Formula & Symmetry & Case & Theory & Enthalpy of formation [eV atom⁻¹] & experiment \\
\hline
KCaFe4P4 & P4/mmm & - & r²SCAN & -0.61 & - \\
Sr24InSb8O3(BO3)7 & P-6m2 & - & r2SCANh & -2.50 & - \\
Y2Ni3In5 & Cmc21 & - & r²SCAN & -0.44 & - \\
CaLa$_2$Ni$_6$ & P$\bar{3}$m1 & - & r²SCAN & -0.22 & - \\
Ag$_8$Cd$_4$S$_{16}$Si$_3$Zr & I$\bar{4}$m2 & - & r2SCANh & -0.66 & - \\
CaLa$_7$N$_{16}$O$_8$Ta$_8$ & P1 & - & HSE06 & -1.97 & - \\
NiPt7N16 & R-3 & - & r²SCAN & 0.35 & - \\
CaSn(BO3)2 & R-3 & - & r2SCAN+rVV10 & -2.68 & - \\
Ag$_2$CdSnTe$_4$ & I$\bar{4}$ & - & r2SCAN+rVV10 & -0.23 & - \\
ThAg2 & P6/mmm & - & r2SCAN+rVV10 & -0.15 & - \\
As$_4$Se$_4$ & P2$_1$/c & - & r²SCAN & -0.12 & formation enthalpy = -154 kJ/mol (monoclinic, 298.15 K) \\
Co$_3$Ta$_4$ & P6/mmm & without spin polarization & r²SCAN & -0.09 & - \\
Ge$_2$MnSe$_4$ & C2/m & - & r2SCAN+rVV10 & -0.42 & - \\
F$_6$O$_2$PSb & P$\bar{1}$ & - & r2SCAN+rVV10 & -2.51 & - \\
BeTe$_4$Zn$_3$ & I$\bar{4}$2m & - & r2SCAN+rVV10 & -0.51 & - \\
LaNbO$_4$ & P2$_1$/c & - & r²SCAN & -3.33 & - \\